Simulation summary

DFT-PBEsol run on Al3GaO6 (R-3) finished: lattice constant a = 4.839 angstrom, unit-cell edge length c = 13.89 angstrom, density = 4.362 g cm⁻³, mean NN distance = 1.863 angstrom, minimum interatomic distance = 1.841 angstrom
DFT-PBEsol run on MoO6W (P4mm), Nb replacing W (Nb_W), 1/4 substitution finished: lattice constant a = 5.319 angstrom, unit-cell edge length c = 3.988 angstrom, average of the 5 shortest interatomic distances from the doping site = 1.930 angstrom, volumetric strain based on volume per atom = 1.173 %
DFT-PBEsol run on PbSi2Ge3 (P1) finished: lattice constant a = 4.065 angstrom, b = 5.836 angstrom, unit-cell edge length c = 7.084 angstrom, density = 5.492 g cm⁻³, mean NN distance = 2.441 angstrom, average nearest-neighbor distance around Pb (CN = 4) = 2.676 angstrom
DFT-PBEsol run on Ag2Au3 (Immm) finished: lattice constant a = 2.854 angstrom, b = 4.091 angstrom, unit-cell edge length c = 14.40 angstrom, density = 15.93 g cm⁻³, mean NN distance = 2.854 angstrom, minimum interatomic distance = 2.854 angstrom
DFT-r2SCAN run on C5MoSi4 (P3m1), N replacing C (N_C) (site 5 of 5), 20% N substitution finished: lattice constant a = 3.047 angstrom, unit-cell edge length c = 13.20 angstrom, average of the 4 shortest interatomic distances from the doping site = 2.024 angstrom, volumetric strain based on volume per atom = -2.369 %
DFT-PBE run on Ge5Si (I-4m2), B replacing Si (B_Si), 1/5 substitution finished: lattice constant a = 4.006 angstrom, unit-cell edge length c = 16.90 angstrom, average of the 4 shortest interatomic distances from the doping site = 2.154 angstrom, volumetric strain based on volume per atom = -2.909 %
PBE+D3(BJ) run on Sb4Se3Te3 (Pm) finished: lattice constant a = 7.192 angstrom, b = 4.147 angstrom, unit-cell edge length c = 9.974 angstrom, density = 6.361 g cm⁻³, mean NN distance = 2.883 angstrom, angle β between the conventional lattice vectors a and c = 103.8 °
r²SCAN+D3(BJ) run on Hf2S6Zr (P-3m1), Cl replacing S (Cl_S) (site 1 of 3), 1/24 substitution finished: lattice constant a = 3.634 angstrom, unit-cell edge length c = 17.66 angstrom, average of the 3 shortest interatomic distances from the doping site = 2.674 angstrom, volumetric strain based on volume per atom = -0.190 %
DFT-PBE run on Ag2As2BrP (Pmn2_1) finished: lattice constant a = 3.719 angstrom, b = 13.21 angstrom, unit-cell edge length c = 6.321 angstrom, density = 5.097 g cm⁻³, mean NN distance = 2.485 angstrom, minimum interatomic distance = 2.344 angstrom
DFT-r2SCAN run on Zr2TiPdSi4 (Pm), Ga substituting for Si (site 2 of 4), 12.5% Ga finished: lattice constant a = 5.044 angstrom, b = 3.741 angstrom, unit-cell edge length c = 7.168 angstrom, average of the 9 shortest interatomic distances from the doping site = 2.758 angstrom, volumetric strain based on volume per atom = 0.553 %
DFT-PBEsol run on BN (F-43m), Si substituting for N, 1 in 27 finished: lattice constant a = 3.653 angstrom, average of the 4 shortest interatomic distances from the doping site = 1.820 angstrom, volumetric strain based on volume per atom = 3.827 %
DFT-PBE run on Cd3Hg3S3SeTe2 (P31m), Al replacing Hg (Al_Hg), 1/9 substitution finished: lattice constant a = 7.621 angstrom, unit-cell edge length c = 7.188 angstrom, average of the 4 shortest interatomic distances from the doping site = 2.508 angstrom, volumetric strain based on volume per atom = -0.517 %